Computed values

At the r2SCAN+rVV10 level, Ag1 Cs2 I5 (space group Fmmm) shows an E_hull of 38 meV per atom, a cohesive energy of 2.46 eV atom⁻¹, a D_calc of 4.58 g/cm^3 and a formation energy per atom including spin-orbit coupling of -0.950 eV atom⁻¹.
According to HSE06, C6H10N6O4 (space group P-1) has a computed electronic band gap of 5.63 eV.
According to r²SCAN, Ir1 Ni1 Ta1 Zn1 (space group I-4m2) (remark: metallic, and in good metals electrons carry most of the heat) has a K/G of 3.00, a longitudinal wave speed cL of 4.82 km s⁻¹, a shear wave velocity of 2.32 km s⁻¹, an average sound velocity of 2.60 km s⁻¹, a Debye temperature θD of 323 K and a minimum lattice thermal conductivity κ_min of 0.91 W/m·K.
At the r²SCAN level, Na3 O6 Ru1 Sc2 (space group C2/m) shows a saturation magnetisation μ_0M_s of 0.086 T.
At the r²SCAN level, Pt1 Ru3 Sc4 (space group R-3m) shows a G-modulus of 69.0 GPa, an elastic modulus (E) of 180 GPa, a lateral contraction ratio ν of 0.31, a D_calc of 8.53 g/cm^3, a bulk modulus of elasticity of 155 GPa and a universal anisotropy index A^U of 0.18.
At the r2SCAN+rVV10 level, Br8 Cs3 K4 Rb1 (space group R-3m) shows an E_hull of 27 meV per atom, a cohesive energy of 3.15 eV atom⁻¹ and a D_calc of 3.33 g/cm^3.
According to r2SCAN+rVV10, Ba2Pt3AuSb4 (space group P-4m2) has a 5s-projected electron count per Sb site in the occupied bands of 1.7, an antimony 5s band centre (filled states only, Fermi level at zero) of -9.69 eV, a 5p-projected electron count per Sb site in the occupied bands of 3.7 and an antimony 5p band centre (filled states only, Fermi level at zero) of -3.58 eV.
According to r²SCAN, Al1 Ir1 O6 Pt1 (space group P-31c) has a 5d-projected electron count per Pt site in the occupied bands of 7.6, a platinum 5d band centre (filled states only, Fermi level at zero) of -4.36 eV, a 3p-projected electron count per Al site in the occupied bands of 0.6, an aluminum 3p band centre (filled states only, Fermi level at zero) of -5.89 eV, a 5d-projected electron count per Ir site in the occupied bands of 6.5 and an iridium 5d band centre (filled states only, Fermi level at zero) of -4.30 eV.
According to r²SCAN, B3 Mn1 Mo3 (space group Cmcm) has a ρλ product along the least favorable axis of 16.8 ×10⁻¹⁶ Ω m² and a current spin polarisation P of -28 %.
At the r2SCAN+rVV10 level, In1 Se6 Ta3 (space group P63/mcm) shows an imaginary part of the interband dielectric function at 0.5 eV of 5.6, an imaginary part of the interband dielectric function at 0.75 eV of 1.3, an imaginary part of the interband dielectric function at 1 eV of 0.64, an imaginary part of the interband dielectric function at 1.25 eV of 0.44, an imaginary part of the interband dielectric function at 1.5 eV of 0.40 and an imaginary part of the interband dielectric function at 2 eV of 3.6.
At the r²SCAN level, C1 Cr1 Ga1 Mn1 (space group R3m) shows a Bader partial charge averaged over Cr sites of 0.92 e, a Bader partial charge averaged over Mn sites of 0.85 e, a Bader partial charge averaged over Ga sites of -0.29 e and a Bader partial charge averaged over C sites of -1.48 e.
At the HSE06 level, Br1 Cs2 Te1 (space group Cmcm) shows a computed electronic band gap of 0.00 eV.
At the r2SCAN+rVV10 level, Y8Sn3SbTe4 (space group R-3m) shows an imaginary part of the interband dielectric function at 3 eV of 9.0 and an imaginary part of the interband dielectric function at 5 eV of 8.6.
At the HSE06 level, As2 Cs1 Cu3 Rb2 (space group R-3m) shows a computed minimum direct band gap of 2.00 eV and a computed band gap in the presence of spin-orbit coupling of 1.99 eV.
At the r2SCAN+rVV10 level, Cs1 H1 I1 (space group Immm) shows a computed minimum direct band gap of 4.57 eV and a computed band gap in the presence of spin-orbit coupling of 4.25 eV.
At the r²SCAN level, Sr3CuAu (space group C2/m) shows a computed electronic band gap of 0.00 eV.
At the r²SCAN level, Co2 Ta1 Ti1 (space group P4/mmm) shows a ratio of absorption cross-section to particle volume for a small sphere suspended in water at wavelengths of 400 to 700 nm of 8.9 μm²/μm³ and a ratio of absorption cross-section to particle volume for a small sphere suspended in water at wavelengths of 700 to 1350 nm of 5.7 μm²/μm³.
According to r²SCAN, C1 Si2 Y6 (space group P21/c) has a ρλ product along the least favorable axis of 65.0 ×10⁻¹⁶ Ω m² and a current spin polarisation P of 43 %.
According to r²SCAN, Ba1 Cu2 In1 (space group R-3m) has a ρλ product along the least favorable axis of 53.4 ×10⁻¹⁶ Ω m².
According to HSE06, Ac1 Cr1 O1 Te2 (space group C2/m) has a computed electronic band gap of 0.00 eV.
According to r2SCAN+rVV10, Cs3 Np1 Pb2 Te6 (space group C2/m) has a closest Np–Te contact distance of 3.02 Å, a closest Pb–Te contact distance of 3.24 Å and a closest Cs–Te contact distance of 3.75 Å.
At the r2SCAN+rVV10 level, Y8PtP3Te4 (space group R-3m) shows a volume per atom of 26.1 Å3/atom.
At the r²SCAN level, Pt2 Si2 Y1 (space group Fmmm) shows an imaginary part of the interband dielectric function at 0.5 eV of 42, an imaginary part of the interband dielectric function at 0.75 eV of 33, an imaginary part of the interband dielectric function at 1 eV of 29, an imaginary part of the interband dielectric function at 1.25 eV of 22, an imaginary part of the interband dielectric function at 1.5 eV of 19 and an imaginary part of the interband dielectric function at 2 eV of 15.
At the r2SCAN+U level, Ba2 Fe3 O8 Y1 (space group P4/mmm) shows an incompressibility of 144 GPa.
According to r²SCAN, As4 La2 Pd3 Ru1 (space group P-4m2) has an ωp of 2.72 eV, a r.m.s. Fermi speed of 4.37 ×10⁵ m/s, a bulk resistivity × electron mean free path of 32.0 ×10⁻¹⁶ Ω m², a minimum unscreened plasma frequency of 2.32 eV, a largest principal plasma frequency of 2.90 eV and a ρλ along the most favorable axis of 27.8 ×10⁻¹⁶ Ω m².
At the r2SCAN+rVV10 level, Cs2CeYSe4 (space group P-3m1) shows an effective mass of electrons in the (001) plane of 0.83 mₑ and an effective mass of electrons along the crystallographic c axis of 0.74 mₑ.
At the r²SCAN level, Li2 S4 Sn1 Sr1 (space group I-42m) shows an elastic tensor component C11 of 85.3 GPa, an elastic tensor component C12 of 26.9 GPa, an elastic tensor component C13 of 28.5 GPa, an elastic tensor component C33 of 47.8 GPa, an elastic tensor component C44 of 22.1 GPa and an elastic tensor component C66 of 23.5 GPa.
At the r²SCAN level, Ga3 Rh2 Sr1 (space group P6/mmm) shows a closest Rh–Ga contact distance of 2.57 Å and a closest Sr–Rh contact distance of 3.25 Å.
At the HSE06 level, Ba5As2 (space group C2/c) shows a computed electronic band gap of 0.00 eV.
According to r²SCAN, Mg5In2Si2 (space group Cmce) has a CIELAB lightness L* of 84, an a* value of 2, a CIE b* of -4 and a C* value in CIELAB color space of 5.
According to r2SCAN+SOC, V4CoRh4 (space group I4/mmm) has a V orbital moment for magnetization along the c axis of -0.004 μB, a Co orbital moment for magnetization along the c axis of 0.060 μB, a Rh orbital moment for magnetization along the c axis of 0.008 μB, a vanadium orbital moment m_orb for S ∥ a of -0.009 μB, a cobalt orbital moment m_orb for S ∥ a of 0.049 μB and a rhodium orbital moment m_orb for S ∥ a of 0.004 μB.
At the r²SCAN level, Ca3 Sn2 Zn1 (space group Pnma) shows a formation energy from the elements of -0.65 eV atom⁻¹.